orthorhombic TaBiO4 / the study of doping limits (r²SCAN, against HSE06's band edges) / n-type Fermi-level limit below EC: 0.95 eV / p-type doping limit relative to the valence band maximum: 1.23 eV